a neutral C atom interacting with a neutral F atom in vacuum (lowest-energy state found, μ > 0 for F(δ+) polarity) was studied in scalar-relativistic r2SCAN, where its dipole moment at a separation of 0.05 Å equals 0.35 D, its dipole moment at a separation of 0.07 Å equals -0.49 D, its dipole moment at a separation of 0.1 Å equals -0.90 D, its dipole moment at a separation of 0.125 Å equals -1.21 D, its dipole moment at a separation of 0.15 Å equals -0.44 D and its dipole moment at a separation of 0.2 Å equals -0.78 D.